A Zr atom (bonded to 6 O at 2.08 to 2.23 Å and 1 Cl at 2.52 Å; bonded to the added Cl; 1.5 Å into the orthorhombic Hf0.5Zr0.5O2 from the interface) at an O vacancy with added Cl (charge -1; 0.1 Å into the amorphous SiO2 from the interface) in a stack of Hf0.5Zr0.5O2 (orthorhombic, (100) orientation) on SiO2 (amorphous) was studied in PBEsol ΔSCF on HSE06 geometries (remark: atoms' shifts narrowly missed their lab check; one small model of the interface; the alloy is an ordered stand-in; includes a wider rearrangement of the stack; atoms move off their sites), where its ΔBE Zr 3d vs. the mean reference line in pristine orthorhombic Hf0.5Zr0.5O2 equals -0.03 eV, its initial-state component of the Zr 3d BE shift with respect to the mean line in undefected orthorhombic Hf0.5Zr0.5O2 equals -0.05 eV and its final-state (screening) component of the Zr 3d binding-energy shift with respect to the mean peak position inside the orthorhombic Hf0.5Zr0.5O2 without the defect equals 0.02 eV.

Within PBEsol ΔSCF on r2SCAN geometries, Hf on the Zr site paired with H in an interstitial position in monoclinic zirconium oxide (charge +1, atom: Zr with 7 O at 2.04 to 2.25 Å, 2.7 Å from the defect) (remark: such values missed their lab check, which had only other elements) is found to have an EB(Zr 3d) − EB(Zr 3d, perfect crystal) of 0.34 eV.